Calculated properties

| Compound | Space group | System | Functional | Pd vacancy formation energy with RPA correction [eV] |
|---|---|---|---|---|
| Pd2W | #71 | neutral palladium vacancy (V_{Pd}) | r2SCAN with the RPA's correction | 2.82 |